With r2SCAN+rVV10, we obtain for rhombohedral LiGeTe2 (R-3m, no. 166) a bulk modulus of 41 GPa.